Calculated properties

formula  symmetry  system  theory  remark  result
GeSi8C3  Cm, No. 8  under uniaxial strain of +2% in the [001] direction  GGA-PBE  -  average DOS within approximately ±0.4 eV of the Fermi level 0.142 states/eV per atom
CeC3O6H3  R3m, No. 160  +2% isotropic strain within the (0001) plane  r2SCAN meta-GGA  -  average DOS within approximately ±0.4 eV of the Fermi level 0.219 states/eV per atom; spin polarisation of the electronic states near the Fermi level 100 %; largest atomic spin magnetic moment 0.967 Bohr magnetons
WTaS4  P-3m1, No. 164  -  rVV10  -  average DOS within approximately ±0.4 eV of the Fermi level 0.318 states/eV per atom
NbSiC2  P3m1, No. 156  under uniaxial strain of -2.4% in the [0001] direction  MS2  -  average DOS within approximately ±0.4 eV of the Fermi level 0.205 states/eV per atom
cubic PdSe2  -  -1.5% isotropic strain within the (110) plane  optB86b-vdW  -  average DOS within approximately ±0.4 eV of the Fermi level 0.573 states/eV per atom
ZrTaNbN3  Amm2  -  GGA-PBE  -  average DOS within approximately ±0.4 eV of the Fermi level 0.323 states/eV per atom
Ba2LaTi3O9  P-3m1, No. 164  -  revPBE  -  average DOS within approximately ±0.4 eV of the Fermi level 0.198 states/eV per atom
Li2FeP2Te6  P312  -  GGA-PBE  doubtful  average DOS within approximately ±0.4 eV of the Fermi level 0.280 states/eV per atom
ordered Si1.5Ge0.5C  P3m1, No. 156  at 4 gigapascals  DFT-LDA  doubtful: the average over energy may be far from the value at the Fermi level itself, and can even change the other way  average DOS within approximately ±0.4 eV of the Fermi level 0.216 states/eV per atom
WMo2ReSe8  Pmm2  -  PBE+D3(BJ)  -  average DOS within approximately ±0.4 eV of the Fermi level 0.227 states/eV per atom
NaMo6Se8  R-3  +2.4% biaxial strain in the (0001) plane, other dimensions held  GGA-PBEsol  -  average DOS within approximately ±0.4 eV of the Fermi level 0.548 states/eV per atom; E_strained − E_unstrained 6.514 meV/atom; average in-plane stress (tensile positive) 2.119 GPa
In3Li5O4  Cm, No. 8  -  GGA-PBEsol  doubtful  average DOS within approximately ±0.4 eV of the Fermi level 0.105 states/eV per atom